At the PBEsol level, Hf2MoPd (Fm-3m) (remark: without LO-TO splitting) shows a maximum zone-center phonon frequency (no LO-TO splitting) of 193 cm^-1.

According to HISS, AgCuSe2SiTe2Zn (P1) has a me* of 0.16 m_0.

At the PBEsol level, AuPSr2 (R3m) shows a bulk modulus B of 34 GPa.

According to HSE06, YInSc2Al2N6 (Cm) has a volume of 11.1 Å3/atom.

At the HSE06 level, As3La6P (Cm) (+0.5% [100] uniaxial strain) shows an average DOS within approximately ±0.2 eV of the Fermi level of 0.473 states/eV per atom, an E(ε) − E(0) of 0.147 meV/atom and a σ_uniaxial (tensile > 0) of 0.267 GPa.

According to HSE06, PbCdSe2 (Pmc21) has a me* of 0.47 m_0.

According to r2SCAN, LaNiP2Pd (I-4m2) has a phonon resistivity ρph perpendicular to c at T = 300 K of 45.11 μΩ-cm, a c-axis electron-phonon resistivity at 300 K of 25.88 μΩ-cm, a λ of 0.494 and a mean free path of electrons at 300 K of 5.113 nm.

According to PBEsol, CuGaCl4 (I-4) has a c33 of 21.41 GPa, a c44 of 10.49 GPa, a ν (Hill average) of 0.186, a vL (polycrystal) of 2.336 km/s, a shear sound speed (polycrystalline) of 1.450 km/s and a Debye temperature from elastic wave velocities of 162.9 K.